HSE06 gives Sr2ZnPAs (space group P21/m, No. 11) an average nearest-neighbor distance around Zn (CN = 3) of 2.451 angstrom.